Computed values

Compound & Space group & System & Functional & Remark & Result & measured \\
\hline
Hf5C4O & Immm & - & SevenNet-0 (machine-learned potential) & - & lowest q = 0 optical phonon frequency ν$_{opt}$ (minus sign if imaginary) -27.38 cm^-1 & - \\
tetragonal FeSn$_4$ & P4/mcc, #124 & - & DFT (PBEsol) & - & formation energy -0.03 eV atom⁻¹ & - \\
tetragonal Ti$_6$MnCo & I4/mmm, #139 & - & DFT (PBEsol) & - & near-Fermi-level density of states (DOS, window half-width ≈ 0.2 eV) 1.188 states/eV per atom & - \\
monoclinic Pd$_3$PtNi$_6$ & Cm, #8 & Cm-type order, 41% pairs of dissimilar atoms & DFT (PBEsol) & - & total magnetic moment per atom 0.54 Bohr magnetons per atom & - \\
VNbO4 & P-4m2 & - & HSE06 hybrid DFT & - & total magnetic moment per atom 0.33 Bohr magnetons per atom & - \\
triclinic Cu$_3$AgPb$_2$Te$_6$ & P1, #1 & uniaxial [001] strain of -1.5% & HSE06 hybrid DFT & - & atomic volume 30.8 Å³ per atom & - \\
tetragonal Zr$_9$Pd$_{11}$ & I4/m, #87 & - & EAM (force field) & - & atomic volume 19.1 Å³ per atom & - \\
hexagonal PdZn$_2$Al & P6$_3$/mmc, #194 & - & r2SCAN meta-GGA & - & theoretical energy gap 0.00 eV & - \\
hexagonal germanium carbide & P6$_3$/mmc, #194 & uniaxial [0001] strain of -3.6% & GFN1-xTB (tight binding) & doubtful: it relaxed to a cell whose proportions differ from the given one's by over 8% & theoretical energy gap 1.64 eV & - \\
Hf5Mn4Co & P4/mmm & on the lattice of Hf5Ru4Co & DFT (PBEsol) & - & average nearest-neighbor distance 2.752 angstrom; average distance from the Mn site to its first coordination shell 2.879 angstrom & - \\
monoclinic Ta$_2$MoAl$_7$Co & Cm, #8 & - & HSE06 hybrid DFT & - & formation energy -0.23 eV atom⁻¹ & - \\
rhombohedral Y$_2$CoCrO$_6$ & R-3, #148 & keeping the La$_2$CoCrO$_6$ lattice & DFT (PBEsol) & - & C$_{44}$ 61.32 GPa; largest atomic spin magnetic moment 2.232 Bohr magnetons; ν$_H$ 0.254; polycrystalline longitudinal elastic wave velocity v$_l$ 5.901 km/s; isotropic aggregate V$_S$ 3.390 km/s; Debye temperature (elastic) 502.9 K & - \\
tetragonal Mg$_3$CdN$_2$O & P4/mmm, #123 & - & HSE06 hybrid DFT & - & bulk modulus 125 GPa & - \\
cubic TiMnRuAl & F-43m, #216 & moments at tetrahedral angles & BLYP & - & total magnetic moment per atom 0.00 Bohr magnetons per atom & - \\
rhombohedral fluorine & R-3m, #166 & at 4 gigapascals & HSE06+D3 & doubtful: two programs disagree under rVV10 & theoretical energy gap 5.57 eV & - \\
tetragonal Ir$_3$Ag$_2$Cu$_2$ & I4mm, #107 & - & SevenNet-l3i5 (machine-learned potential) & without LO-TO splitting & highest optical phonon frequency at Γ 233 cm^-1 & - \\
trigonal In$_6$P$_3$NSb$_2$ & P3m1, #156 & - & MS2 & - & near-Fermi-level density of states (DOS, window half-width ≈ 0.4 eV) 0.098 states/eV per atom & - \\
hexagonal HfNb$_6$P$_4$ & P-6m2, #187 & - & DFT (PBEsol) & - & atomic volume 16.0 Å³ per atom & - \\
hexagonal Mn$_2$Ir$_3$Ge & P6$_3$/mmc, #194 & - & DFT (PBEsol) & not the ground state; without LO-TO splitting & highest optical phonon frequency at Γ 342 cm^-1 & - \\
β-ditantalum nitride & - & uniaxial [1-100] strain of +1.2% & HSE06 hybrid DFT & - & theoretical energy gap 0.00 eV & unstrained Ta2N (phase not stated): band gap 0 eV (metallic, no gap) \\
tetragonal LiAgAlInS$_4$ & I-4, #82 & sheared by +0.75% between the [001] and [100] axes & r2SCAN meta-GGA & - & electron effective mass 0.30 m₀ & - \\
monoclinic HfTa$_2$Se$_4$ & C2/m, #12 & - & BEEF-vdW & - & near-Fermi-level density of states (DOS, window half-width ≈ 0.2 eV) 0.636 states/eV per atom & - \\
Ni3P-type Ta$_3$Ge & - & keeping the Ta$_3$Si lattice & r2SCAN meta-GGA & - & bulk modulus 235 GPa & - \\
tetragonal Ir$_3$Pd$_2$ & I4/mmm, #139 & - & r2SCAN meta-GGA & - & atomic volume 14.5 Å³ per atom & - \\